Calculated properties

Ir(111)-(2×2) with 0.25 ML of O in fcc sites, I atom (bonded to H, and to Ir of the surface; donating an H bond to O) of intact adsorbed HI, surface coverage 0.98 nm⁻² | RPBE ΔSCF on r2SCAN+rVV10 geometries (remark: its lab check passed, but had no case like this; at best metastable, as a reacted form is lower) | I 3d5/2 BE (vs. E$_F$, one-point calibration to experiment) 620.65 eV
amorphous Ga2O3, Ga atom (bonded to 4 O; 3.40 Å from the defect) at interstitial H (charge +1; as a hydroxyl; nearest metals Ga at 2.5 Å, Ga at 2.6 Å, Ga at 2.9 Å, Ga at 3.0 Å and Ga at 3.3 Å) | LAK on r2SCAN geometries (remark: such values missed their lab check; a learned potential made the glass) | NQCC C_Q for Ga-71 18.6 MHz
gaseous HfI3⁺, singlet, cation of: hafnium triiodide | ωB97X-D3(BJ) | harmonic vibrational wavenumber (mode 1 of 6, in increasing order) 42 cm⁻¹ | harmonic vibrational wavenumber (mode 2 of 6, in increasing order) 52 cm⁻¹ | harmonic vibrational wavenumber (mode 3 of 6, in increasing order) 54 cm⁻¹ | harmonic vibrational wavenumber (mode 4 of 6, in increasing order) 217 cm⁻¹ | harmonic vibrational wavenumber (mode 5 of 6, in increasing order) 264 cm⁻¹ | harmonic vibrational wavenumber (mode 6 of 6, in increasing order) 265 cm⁻¹
aqueous conversion of [Cu(C7H6N2)(H2O)2]⁺ (distorted T-shaped, singlet, ligand bound by 1 ring N, protonated at ring N) to [Cu(C7H6N2)(H2O)]⁺ (linear, singlet, ligand bound by 1 ring N, protonated at ring N), balanced by liquid water; ligand, in any protonation state: benzimidazole | r2SCAN-D4/SMD//B3LYP-D4 with no outer waters (remark: not checked against measurements) | standard Gibbs energy change at 25 °C 1.7 kJ/mol
zinc-blende CdS (F-43m), interstitial As | HSE06 | nearest-neighbor As-S distance (charge state +1) 2.31 Å | nearest-neighbor As-S distance (charge state 0) 2.20 Å
silicon dangling bond backed by one germanium, one oxygen and one silicon atom near the interface of HfO$_2$/SiO$_2$ on Si$_{0.75}$Ge$_{0.25}$(001) strained to the silicon lattice, 0.6 Å into the Si0.75Ge0.25 from interface 1, the upper (001) face of Si0.75Ge0.25 against SiO2, total charge 0, reaction: Si-H + NH3 → Si-NH2 + H2 | HSE06 + transition-state theory with a kT/h prefactor (remark: one path at one site in one model; the molecule starts bonded to another atom; an end point may not be fully relaxed; more than one step, with one saddle converged; not checked against measurements) | log₁₀ of the forward reaction rate (s⁻¹) including zero-point energy at 125 °C -33.6 | log₁₀ of the forward reaction rate (s⁻¹) including zero-point energy at 400 °C -14.4
gaseous NMe2, name: dimethylaminyl radical | ωB97M-V//ωB97X-D3(BJ) | AEA 0.47 eV
dissociation of adsorbed Si$_2$H$_6$ into adsorbed SiH$_3$SiH$_2$ and H on O-precovered Ru(0001) (11.8 O atoms per nm²), periodic surface cell of 1.02 square nanometres | rev-vdW-DF2 (remark: this method missed its lab check on clean surfaces' barriers) | E$_a$,rev (from separately adsorbed products) 0.74 eV
process SnBrI$_3$(g) + e⁻ → SnBrI$_2$(g) + I⁺(g) + 2e⁻ | B2GP-PLYP-D3(BJ)//ωB97X-D3(BJ) (remark: not checked against measurements) | thermodynamic threshold energy at 0 K 12.58 eV
hcp Hf (P63/mmc), r2SCAN structure | HSE06 | (ρ₀λ)_a, constant mean free path 15.5 ×10⁻¹⁶ Ω m² | (ρ₀λ)_c, constant mean free path 13.7 ×10⁻¹⁶ Ω m² | ρλ product (constant mean free path, from the direction-averaged conductivity) 14.8 ×10⁻¹⁶ Ω m²
t-Hf$_{0.5}$Zr$_{0.5}$O$_2$:Ca (P42/nmc) with 6.25% Ca on the cation sublattice and 3.12% charge-compensating V_O on the O sublattice, lattice-matched to the polar phase's (001) plane under +2% biaxial strain, own minimum-energy orientation, cation disorder from a single Hf$_{15}$Zr$_{15}$Ca$_2$O$_{62}$ SQS | PBEsol (remark: not checked against measurements; the tetragonal cell is distorted, and is tetragonal only on average) | average high-frequency dielectric constant ε$_∞$ 5.14
adsorbate-free α-Al$_2$O$_3$(0001) surface, reaction CCTBA → CO* + C11H10Co2O5* (dissociative adsorption), 1.37 nm² simulation cell | r2SCAN+rVV10 (remark: this method missed its lab check on barriers; a lower path may exist) | E$_{TS}$ − E(separated reactants) 0.23 eV | ΔE‡_rev 0.45 eV
intermetallic ZrAl (Cmcm), Zr-rich by 0.2 at.% | r2SCAN + transition-state theory with r2SCAN vibrations (remark: this method missed its lab check on diffusion in compounds; a lower path may exist) | activation energy for net-transport (non-tracer) diffusion of whole formula units along the a axis at 300 °C 3.78 eV | common logarithm of the a-axis net-transport diffusivity (not the tracer value) of whole formula units in cm²/s at 100 °C -51.6 | common logarithm of the a-axis net-transport diffusivity (not the tracer value) of whole formula units in cm²/s at 300 °C -34.0 | common logarithm of the a-axis net-transport diffusivity (not the tracer value) of whole formula units in cm²/s at 400 °C -29.0 | a-axis Arrhenius prefactor of the formula-unit diffusivity for net mass transport, non-tracer 0.2 cm²/s | a-axis formula-unit diffusion activation volume for net mass transport, not tracer diffusion 0.40 atomic volumes
titanium-doped Hf$_{0.5}$Zr$_{0.5}$O$_2$, monoclinic P21/c polymorph, 12.5% cation-site doping, lattice-matched to the polar phase's (001) plane under +2% biaxial strain, own minimum-energy orientation, cation disorder from a single Hf$_{14}$Zr$_{14}$Ti$_4$O$_{64}$ SQS | LDA (remark: not checked against measurements) | shortest pseudocubic lattice parameter 5.052 Å | middle pseudocubic lattice parameter 5.053 Å | longest pseudocubic lattice parameter 5.275 Å
process VO(OH)(g) + e⁻ → V(OH)(g) + O⁺(g) + 2e⁻ | PBE0-D3(BJ)//ωB97X-D3(BJ) (remark: not checked against measurements) | thermodynamic threshold energy at 0 K 19.97 eV
single Sb atom on freestanding pristine graphene | HSE06+rVV10 on r2SCAN+rVV10 geometries (remark: the same calculation in r2SCAN+rVV10 missed its lab check) | E$_{ads}$ at the most favorable site, referenced to the isolated atom, positive for binding 0.19 eV | transition-state energy for penetration relative to the free atom 11.75 eV
transition state for H diffusion into Co/Si-terminated CoSi$_2$(110), H areal density 1.2 nm⁻², path endpoints: lowest-energy subsurface sites ≤ 2.15 Å and 2.15–4.3 Å deep | rev-vdW-DF2 | lower of the two H vibrational frequencies perpendicular to the path (host atoms fixed) 1261 cm⁻¹ | H local vibrational mode (LVM) frequency, higher of two normal to the migration path, host frozen 1398 cm⁻¹
silicon-I, Ni substitutional, charge -2, spin 1, about C3v symmetry, nucleus: Ni with 4 Si at 2.25 to 2.26 Å, part of the defect and with the most spin | DD-PBE0 on HSE06 geometries | Voronoi spin population of the atom 0.807 electrons
gas-phase dissociative ionization e⁻ + Se(SiMe3)F → Se(SiMe3)⁺ + F + 2 e⁻ | B2GP-PLYP-D3(BJ)//ωB97X-D3(BJ) (remark: not checked against measurements) | thermodynamic threshold energy at 0 K 11.64 eV
monoclinic hafnia, H interstitial complexed with a F interstitial, total magnetic moment 1 μB for q = -1 and 0 μB for q = -2, metastable configuration at q = -2 | r²SCAN (remark: one charge is never the lowest (negative U); the pair isn't bound at some charges; one charge would lose its carrier to a band; such energies were too low in their lab check) | vertical optical transition energy for electron ionization at q = -2 0.20 eV
complexation reaction [Ta(C$_6$H$_4$O$_2$)(OH)$_3$(H$_2$O)] + C$_6$H$_6$O$_2$ ⇌ [Ta(C$_6$H$_4$O$_2$)$_2$(OH)(H$_2$O)$_2$] + H$_2$O in aqueous medium, ligand, in any protonation state: catecholate | ωB97M-V/C-PCM//B3LYP-D4 with no outer waters (remark: not checked against measurements, and ωB97M-V/SMD's mean absolute error on binding constants is 8.1 log units) | log_10 K (25 °C) -1.7
amorphous InGaZnO4 (cooled at 3 K/ps), Zn atom (neighbours O at 1.94, 1.96, 2.11, 2.18 and 2.39 Å; nearest metal Ga at 2.87 Å; 2.77 Å from the defect) at interstitial H (charge 0; as H on metal; nearest metals Zn at 1.8 Å, Zn at 1.9 Å, Ga at 2.5 Å, Zn at 2.8 Å and Ga at 3.2 Å) | LAK on r2SCAN geometries (remark: a learned potential made the glass; the structure isn't a minimum in HSE06; the isotropic part lacks core polarization; this form is never the stable one in HSE06) | zinc-67 isotropic hyperfine constant -9.9 MHz | ⁶⁷Zn hyperfine principal value (smallest in magnitude) -9.7 MHz | intermediate-magnitude ⁶⁷Zn A-tensor principal component -9.9 MHz | principal value of A(⁶⁷Zn) with the largest magnitude -10.2 MHz
silicon carbodiimide nitride (Aea2), In replacing Si | r²SCAN | QTAIM charge of the In atom with the defect in the -1 charge state 1.75 e | QTAIM charge of the In atom with the defect in the -3 charge state 0.70 e
the aqueous cleavage of the Ga-P bond of Ga(OH)2(H2O)-PH2 (a cluster model of GaP) by HF, 6 further explicit waters, etchant at 1 mol/L, a path on which the metal first binds the new group | ωB97M-V/SMD//B3LYP-D4 (remark: this method missed its lab check; includes the metal's uptake of water; the metal may hold too few waters) | ΔE$_{el}$(separated reactants → product complex) -95.2 kJ/mol
isolated neutral H–Os atom pair, lowest electronic state found, relative to the separated-atom limit | scalar-relativistic r2SCAN (remark: not checked against measurements) | pair potential V(r) at r = 0.07 Å 8261.5 eV | pair potential V(r) at r = 0.1 Å 4704.3 eV | pair potential V(r) at r = 0.125 Å 3219.8 eV | pair potential V(r) at r = 0.15 Å 2304.2 eV | pair potential V(r) at r = 0.2 Å 1280.0 eV | pair potential V(r) at r = 0.25 Å 777.7 eV
Co(0001) at full monolayer H* coverage on fcc sites, reaction aniline → NHPh* + H* (by N-H scission), 0.84 nm² periodic slab model | rev-vdW-DF2//r2SCAN+rVV10 (remark: not checked against measurements) | ΔE$_{rxn}$ (separated reactants → adsorbed products) 1.29 eV
hydroxylated cubic bixbyite In$_2$O$_3$(111) at a bridging OH coverage of 3.4 per nm², band of the bend of OH bonded to three In (the lower in wavenumber of 2 such; 3 modes per cell) at the reacting site before the step O-H* + HfCl4 → O-HfCl3* + HCl, slab model with a cell area of 1.8 nm² | r2SCAN+rVV10 (remark: not checked against measurements) | infrared intensity per cell for polarization perpendicular to the surface 5.3 km/mol
N substituting for O together with added F near the amorphous SiO$_2$/amorphous InGaZnO$_4$ interface (structural model 2), d$_{int}$ = 6.4 Å (in a-InGaZnO$_4$, from interface #1) | HISS (remark: one site in one model; a nearby site is lower; a lower state of another sort isn't counted; includes a wider rearrangement of the stack; an unsure charge correction; the same calculation in HSE06 missed its lab check) | ε(+4/+3) − E$_{VBM}$, a-InGaZnO$_4$ 1.59 eV
amorphous silicon nitride with 20 at.% incorporated H (SiN:H, simulated as Si$_{44}$N$_{62}$H$_{26}$), one NO molecule | r2SCAN on r2SCAN+rVV10 geometries (remark: not checked against measurements; the glass is a bond-switching model; the search can miss sites where the gas takes an electron or reacts; for the intact gas, which may also react with the glass; in some cells the gas is partly an ion, which semilocal DFT favours, or the gas reacts beyond the saddle, or some of the gas's spin passes to the glass, or a lower site may be missing) | migration barrier from the lowest-energy site to the highest saddle point on the most favorable path through the glass, median across 5 simulation cells 1.76 eV
molybdenum disilicide, surface step with line direction [001] on the (110) plane, C11b structure, unreconstructed, one layer high, from the vicinal (310) surface with terraces 4.5 Å wide, mean over the Si atoms with 8 neighbours within 3.13 Å | PBEsol | displacement u$_⊥$ from the bulk lattice site (normal to the vicinal plane, positive outwards) -0.05 Å | average bond length change relative to bulk -1.4 %
dissociation of adsorbed TiCl$_4$ into adsorbed TiCl$_3$ and Cl on Si/Ti-terminated C54 TiSi$_2$(131) (a < b < c setting) | harmonic transition-state theory on optB88-vdW//rev-vdW-DF2 (remark: the same calculation in rev-vdW-DF2 missed its lab check on barriers; the saddle has no imaginary mode on a rigid slab; it probably has a faster way to split) | log10 k$_f$(200 °C) in s⁻¹ 11.8 | log10 k$_f$(300 °C) in s⁻¹ 12.0 | log10 k$_f$(400 °C) in s⁻¹ 12.1 | log10 of the reverse rate constant in s⁻¹ at 300 °C, per site at unit coverages 1.3 | log₁₀ of the surface reaction probability per collision from the gas phase at 300 °C 0.0
the aqueous reaction HF + S(GeH3)(GeH2OH) → GeH2F(OH) + SH(GeH3), undissociated molecules at 1 mol/L in pure water, no explicit solvent | ωB97M-V/SMD//B3LYP-D4 (remark: checked against only a few measurements; the continuum hydrates HF too weakly) | reaction free energy at 25 °C -23.8 kJ/mol | electronic reaction energy ΔE -11.6 kJ/mol